pristine Ag(111), ordered monolayer of the thiol C12H23F3S (R-SH → RS* + ½ H2, R = 12,12,12-trifluorododecyl), 3.47 × 10¹⁴ molecules/cm², 1 per cell / rev-vdW-DF2 (remark: this kind of calculation missed its lab check; without the metal adatoms that real thiolates bind) / monolayer thickness (from the uncoated surface's top atom to the molecules', not counting H) 12.5 Å
pristine Al(111), ordered monolayer of C6H6O (R-OH → RO* + ½ H2, R = phenyl), 4.84 × 10¹⁴ molecules/cm², 2 per cell / rev-vdW-DF2 (remark: this kind of calculation missed its lab check) / monolayer thickness (from the uncoated surface's top atom to the molecules', not counting H) 5.7 Å
bare WC(0001), ending in W, ordered monolayer of the amine C10H6F17N (R-NH2 → RNH2*, R = 1H,1H,2H,2H-perfluorodecyl), 2.28 × 10¹⁴ molecules/cm², 1 per cell / rev-vdW-DF2 (remark: this kind of calculation missed its lab check) / monolayer thickness (from the uncoated surface's top atom to the molecules', not counting H) 11.0 Å
ZrO2(001) (monoclinic, clean surface), ordered monolayer of the carboxylic acid C19H38O2 (R-COOH → RCOO* + H*, R = octadecyl, H* on a surface anion), 3.73 × 10¹⁴ molecules/cm², 1 per cell / rev-vdW-DF2 (remark: this kind of calculation missed its lab check; includes a rearrangement of the surface) / monolayer thickness (from the uncoated surface's top atom to the molecules', not counting H) 16.4 Å